First-principles data

harmonic transition-state theory on r²SCAN+rVV10//rev-vdW-DF2 predicts that c-[C(C(C)(CH2))CHCHC(CH2)CHCH]* + O* → c-[C(C(C)(CH))CHCHC(CH2)CHCH]* + OH* on Ru(0001) (remark: the same calculation in rev-vdW-DF2 missed its lab check on barriers) has a common logarithm of the rate constant of the forward reaction in s⁻¹ per site, at 200 °C and unit coverages of -5.1, a common logarithm of the rate constant of the forward reaction in s⁻¹ per site, at 300 °C and unit coverages of -1.8, a common logarithm of the rate constant of the forward reaction in s⁻¹ per site, at 400 °C and unit coverages of 0.4 and a base-10 logarithm of the per-site reverse rate constant in s⁻¹ at 300 °C and unit coverages of 4.8.
harmonic transition-state theory on r²SCAN+rVV10//rev-vdW-DF2 predicts that the reaction Mo((CH3)3CN)2(N(CH3)2)2* + O* → Mo(CH3C(CH2)(CH3)N)((CH3)3CN)(N(CH3)2)2* + OH* on Mo(110) (remark: the same calculation in rev-vdW-DF2 missed its lab check on barriers) has a common logarithm of the rate constant of the forward reaction in s⁻¹ per site, at 200 °C and unit coverages of -3.4, a common logarithm of the rate constant of the forward reaction in s⁻¹ per site, at 300 °C and unit coverages of -0.5, a common logarithm of the rate constant of the forward reaction in s⁻¹ per site, at 400 °C and unit coverages of 1.4 and a base-10 logarithm of the per-site reverse rate constant in s⁻¹ at 300 °C and unit coverages of 4.8.
harmonic transition-state theory on rev-vdW-DF2 gives the reaction AlF3* → AlF2* + F* on Rh(211) (remark: this method missed its lab check on barriers) a log10 of the forward rate coefficient in s⁻¹ at 200 °C of 5.5, a log10 of the forward rate coefficient in s⁻¹ at 300 °C of 6.8, a log10 of the forward rate coefficient in s⁻¹ at 400 °C of 7.7, a base-10 logarithm of the per-site reverse rate constant in s⁻¹ at 300 °C and unit coverages of 10.8 and a log10 of the reactive sticking probability at 300 °C of 0.0.
harmonic transition-state theory on rev-vdW-DF2 predicts that the elementary step Ir(cyclo[CCHCHCHCH])(ads) → Ir(ads) + cyclo[CCHCHCHCH](ads) on the Ir(111) surface (remark: this method missed its lab check on barriers) has a log10 of the forward rate coefficient in s⁻¹ at 200 °C of 2.7, a log10 of the forward rate coefficient in s⁻¹ at 300 °C of 4.5, a log10 of the forward rate coefficient in s⁻¹ at 400 °C of 5.8 and a base-10 logarithm of the per-site reverse rate constant in s⁻¹ at 300 °C and unit coverages of 9.4.